First-principles data

[DFT-r2SCAN] hexagonal Ga2CaP2 (P63/mmc): heat of formation = -0.81 eV per atom
[r2SCAN+rVV10] tetragonal SnY2SbTe2 (P-4m2): heat of formation = -1.23 eV per atom
[r2SCAN+rVV10] Ca7F12 (P-1): heat of formation = -4.01 eV per atom
[r2SCAN+rVV10] rhombohedral Na5O2 (R-3m): heat of formation = -1.08 eV per atom
[r2SCAN+rVV10] NaLi3S2 (P21/m): heat of formation = -1.42 eV per atom
[DFT-r2SCAN] tetragonal Tl4GeO4 (P-421c): heat of formation = -1.07 eV per atom
[DFT-PBE] cubic GaPdCu2 (F-43m): heat of formation = -0.26 eV per atom
[DFT-r2SCAN] monoclinic AlRe2Si (P21): heat of formation = -0.23 eV per atom
[r2SCAN+rVV10] rhombohedral Ba2Cs2NH3 (R-3m): heat of formation = -0.49 eV per atom
[DFT-r2SCAN] tetragonal MgY2Ge2 (P4/mbm): heat of formation = -0.88 eV per atom
[DFT-PBEsol] monoclinic K2MoO6C (C2): heat of formation = -1.87 eV per atom
[r2SCAN+rVV10] orthorhombic Ru3Hf2ScSi3 (Ima2), nonmagnetic calculation: heat of formation = -1.00 eV per atom